Calculated properties

Calculations on YAuO₂ (P6₃/mmc) (uniaxial [112̄0] strain of +3%, laterally clamped) with AM05 yield an electron band mass of 0.46 mₑ.
Calculations on AlGaS₂Se (Cmc2₁) ((010)-plane biaxial strain: +0.8%) with GLLB-SC yield an electron band mass of 0.44 mₑ.
Calculations on InGaN₂ (P3̄m1) (cell parameters taken from InAlN₂) with GGA-PBEsol yield an electron band mass of 0.10 mₑ.
Calculations on Ti₃SnO₈ (P2) with GFN1-xTB (tight binding) yield an electron band mass of 2.52 mₑ.
Calculations on Ba₂CdF₆ (I4/mmm) with GGA-PBEsol yield an electron band mass of 0.54 mₑ.
With HISS, we obtain for KPF6 (R-3) (+1.8% shear strain between [0001] and [11-20]) an electron band mass of 0.59 mₑ.
Calculations on Na₂BeSnP₂ (P3m1) with HSE yield an electron band mass of 0.41 mₑ.
With r²SCAN, we obtain for Na2TlInCl4 (Imma) (on the lattice of Na2TlInBr4) an electron band mass of 0.63 mₑ.